DFT results

| Formula | Symmetry | Case | Theory | Remark | Result |
|---|---|---|---|---|---|
| Ru | P63/mmc, hexagonal | S adatom on the (0001) surface, A step (close-packed, square microfacet) of the unreconstructed stepped (01-19) surface, 10.5 Å mean terrace width, A/B steps alternating, 1 S every 8.1 Å along the step | r2SCAN+rVV10 on rescaled PBEsol geometries | this method missed its lab check | step-edge binding energy E_b (most favourable terrace site to most favourable step site, positive for attraction to the step) 0.28 eV; change in step line energy upon S segregation from the terrace to the step edge -34 meV/Å; log₁₀(θ_step/θ_terrace) for the most favorable step and terrace sites in the dilute Boltzmann limit at 25 °C 4.7; log₁₀(θ_step/θ_terrace) for the most favorable step and terrace sites in the dilute Boltzmann limit at 200 °C 3.0; log₁₀(θ_step/θ_terrace) for the most favorable step and terrace sites in the dilute Boltzmann limit at 400 °C 2.1 |
| Cu | Fm-3m, cubic | P adatom on the (111) surface, unreconstructed vicinal (332) surface, close-packed B-type steps (triangular microfacet), terrace width 11.7 Å, one P atom per 7.6 Å of step length | r2SCAN+rVV10 on rescaled PBEsol geometries | this method missed its lab check | step-edge binding energy E_b (most favourable terrace site to most favourable step site, positive for attraction to the step) 0.77 eV; change in step line energy upon P segregation from the terrace to the step edge -102 meV/Å; log₁₀(θ_step/θ_terrace) for the most favorable step and terrace sites in the dilute Boltzmann limit at 25 °C 13.0; log₁₀(θ_step/θ_terrace) for the most favorable step and terrace sites in the dilute Boltzmann limit at 200 °C 8.2; log₁₀(θ_step/θ_terrace) for the most favorable step and terrace sites in the dilute Boltzmann limit at 400 °C 5.8 |